TaNb2Rh3 [P4/mmm], V substituting for Ta, 1 in 4; HSEsol; near-Fermi-level density of states (DOS, window half-width ≈ 0.4 eV): 0.650 states/eV per atom
(001) Pb<sub>2</sub>PdCl<sub>6</sub> surface [P2<sub>1</sub>/c, no. 14], 8.1 Å slab; HSE06; mean nearest-neighbour distance: 2.465 Å; geometric slab thickness excluding atomic radii: 6.970 Å; closest atom–atom distance: 2.302 Å
ZrTiGe2O8 [Cmm2], (010) surface, 9.8 Å film; HISS; ionization potential: 8.80 eV
(100) VNi<sub>5</sub> surface [Cmmm, no. 65], 3.5 Å slab; MEAM (force field); specific surface energy: 2.10 J m-2
Ca<sub>3</sub>MgPd<sub>8</sub> [R3m, no. 160]; r2SCAN; near-Fermi-level density of states (DOS, window half-width ≈ 0.4 eV): 0.540 states/eV per atom
(100) Ca<sub>3</sub>Ag<sub>2</sub>F<sub>8</sub> surface [P2/m, no. 10], 13.3 Å slab; HSE06 (remark: doubtful: the cell may not be fully relaxed); calculated electronic band gap: 3.76 eV
(010) Ag<sub>2</sub>CdSiS<sub>3</sub>Te surface [Cm, no. 8], 3.9 Å slab; HSE06; ionization potential: 5.97 eV
Au<sub>3</sub>TaSe<sub>4</sub> [P-43m, no. 215], neutral Se antisite on the Au site, relative to the pure elements, supercell of 32 atoms; HSE06 (remark: doubtful: it includes the strain energy of another functional's geometry); formation energy E<sub>f</sub>: 3.62 eV
(11-20) Co<sub>6</sub>Pd surface [R-3m, no. 166], 3.8 Å slab; MEAM (force field); specific surface energy: 2.13 J m-2
La<sub>2</sub>H<sub>4</sub>BrCl [P2/m, no. 10]; BEEF-vdW; hole conductivity effective mass (directional harmonic mean): 0.677 m0; formation energy referenced to the R-3m phases of LaH<sub>2</sub>Br and LaH<sub>2</sub>Cl: 0.490 meV/atom
TaPt<sub>2</sub> [Immm, no. 71], neutral Ta vacancy, tantalum-rich, 27 atoms/cell; HSE06 (remark: doubtful: it includes the strain energy of another functional's geometry); formation energy E<sub>f</sub>: 3.86 eV
NaCuF<sub>3</sub> [Pnma, no. 62]; SOGGA; maximum atom-resolved spin moment: 0.001 Bohr magnetons